crystal, space group, case, theory, calculated maximum gap around the Fermi energy [eV], calculated ε(lowest unoccupied) − ε(highest occupied) [eV]
PbCd2Zn3Se6, Cm, "neutral Cd vacancy (site 2 of 2), 36-atom cell", HSE06, 1.546, 1.546